Calculated properties

| Formula | Symmetry | Case | Theory | Remark | Result |
|---|---|---|---|---|---|
| surface-fluorinated α-Al2O3(0001), 15.3 F nm⁻² | - | reaction Al(OiPr)2* + F* + iPrOH(g) → Al(OiPr)3* + HF(g) at a top Al atom (originally bonded to 3 O and 3 F), 1.37 nm² cell | HSE06-D3(BJ)//r²SCAN+rVV10 | not checked against measurements; a state may be metastable | reaction energy of the ligand's uptake 1.50 eV |
| rocksalt MgO with 2 substitutional Al_Mg and 1 V_Mg per 16 f.u. | - | lowest arrangement found, stress-free, space group I4/mmm, pseudocubic axes a ≤ b ≤ c, single domain at 0 K and fixed strain | PBEsol | not checked against measurements; r2SCAN+rVV10 misses the rise in permittivity seen in real (Be,Mg)O films | permittivity between fields of ±1 MV/cm (along a) 24.6; polarization induced by 1 MV/cm (along a) 2.09 μC/cm²; energy density stored at 1 MV/cm (along a) 1.01 J/cm³ |
| (0001) surface of β-Si3N4 terminated by NH2 (6.0 nm⁻²) and NH (6.0 nm⁻²) | - | etch step (*N)SiF3 + FNO(g) → *N(NO) + SiF4(g) (FNO breaking the last Si-N back bond; once the site has reacted with 2 HF), 1.50 nm² cell | transition-state theory on r²SCAN+rVV10 | this method missed its lab check on barriers; a lower path may exist | log10 of the rate of crossing the barrier in s⁻¹ (from the gas at 1 Torr, per free site, 25 °C) 1.9; log10 of the rate of crossing the barrier in s⁻¹ (from the gas at 1 Torr, per free site, 250 °C) 1.3; log10 of the rate of crossing the barrier in s⁻¹ (from the gas at 1 Torr, per free site, 600 °C) 1.2; log10 of the rate constant of crossing the barrier in s⁻¹ (from the adsorbed state, 25 °C) 3.7; log10 of the rate constant of crossing the barrier in s⁻¹ (from the adsorbed state, 250 °C) 7.0; log10 of the rate constant of crossing the barrier in s⁻¹ (from the adsorbed state, 600 °C) 8.8 |
| ZnTe | F-43m | Cl_Te substitutional defect at a 30° Shockley partial with Te core, Burgers vector 1/6⟨112⟩, line along ⟨110⟩, glide plane (111), lowest core structure found, one defect per 17.3 Å of line | dielectric-dependent r²SCAN hybrid on r²SCAN geometries | the same calculation in r2SCAN missed its lab check in Si; includes the potential of a charged line, which depends on the cell | binding energy to the dislocation (positive if they attract, charge +1) 1.38 eV |
| thermal ALD of W on W(110) from W((CH3)3CN)2(N(CH3)2)2, then O2, then NH3 | - | doses: 10 Pa for 2 s then 100 Pa for 10 s then 100 Pa for 10 s, with 5 s purges | a mean-field microkinetic model on r²SCAN+rVV10//rev-vdW-DF2 (worse than guessing on published processes) | this model missed its lab check; the model has no sink for the precursor's carbon, so any that stays limits growth; saturation is unsure, as dense layers rebuild the surface; no growth of W, with solid W17O47 favoured; that may be false, as this functional puts deposition too far uphill | net W growth per cycle (100 °C) 0.00 atoms/nm²; net W growth per cycle (200 °C) 0.00 atoms/nm²; net W growth per cycle (300 °C) 0.00 atoms/nm²; net W growth per cycle (400 °C) 0.00 atoms/nm² |
| Si(110), with one F on each top Si atom | - | etch step (*Si)(*SiF)SiF2 + F2(g) → (*Si)SiF3 + *SiF2 (F2 breaking the Si-Si chain bond; once the site has reacted with 1 F2), 1.25 nm² cell | RPBE//r²SCAN+rVV10 | not checked against measurements | adsorption energy before reaction (negative if bound) 0.09 eV; reaction energy (from the separated reactants to the product, at the best site found) -6.42 eV |
| reaction SiH4* → SiH3* + H* on Si-terminated tetragonal MoSi2(112) precovered with 3.6 (Cp) per nm² | - | 1.65 nm² cell | rev-vdW-DF2 | not checked against measurements; the layer rearranges into a higher form than its reference, and a lower one may exist; the search may have missed a lower arrangement of the layer | reaction energy (each species adsorbed separately) -0.24 eV |
| chlorine substituting for nickel at the coincidence interface of NiAl(110) with N-terminated wurtzite-type AlN(000-1) | - | substituting on the most open Ni site, one solute atom per 0.93 nm², matched at 8:11 surface cells, rotated by 12.4°, AlN strained by 3.7% and -2.7% | r2SCAN | not checked against measurements; an idealized interface, with no sites tried inside the AlN | segregation energy from a substitutional site in bulk NiAl (negative if bound) -2.75 eV |